Au₃BiSr₂ in Fmmm; r²SCAN; magnetic moment 0.0 μB/atom
AgBr₆GdNa₂ in R3̄; r²SCAN+rVV10 (remark: the magnetic order is undecided); magnetic moment 0.7 μB/atom
HfNCl in R-3m; r²SCAN+rVV10; magnetic moment 0.0 μB/atom
Ge₄Th₂Zr₃ in P2₁/c; r²SCAN; magnetic moment 0.0 μB/atom
B₂Fe₂Ta in Cmmm; r²SCAN+rVV10; magnetic moment 0.0 μB/atom
CoHf₂Tc in Fm3̄m; r²SCAN; magnetic moment 0.0 μB/atom
As₂Bi₄S₃ in P3̄m1; vdW-DF3-opt2; magnetic moment 0.0 μB/atom
Ag₂BaSb₂ in P4/nmm; r²SCAN+rVV10; magnetic moment 0.0 μB/atom
Ag₁₆Ge₇O₂₄Si in P1; HSE06; magnetic moment 0.0 μB/atom
Na15Ba12HfAs16 in P1; r²SCAN+rVV10; magnetic moment 0.0 μB/atom
sodium niobate in R3c; r²SCAN; magnetic moment 0.0 μB/atom
Fe₁₄MnSi in Cmmm; r²SCAN; magnetic moment 2.4 μB/atom